Computed values

According to HSE06, CdCN2 [R-3m] has a calculated direct band gap of 3.67 eV. According to r²SCAN, tetragonal CoSe [P4/nmm] has a maximum magnetic moment on an individual atom of 1.66 Bohr magnetons, a μ$_{0M}$ of 0.00 T, an unsigned degree of spin polarisation at E$_{F}$ of 0.0 % and an energy of the lowest non-ferromagnetic order relative to the ferromagnetic state of -73 meV per magnetic atom.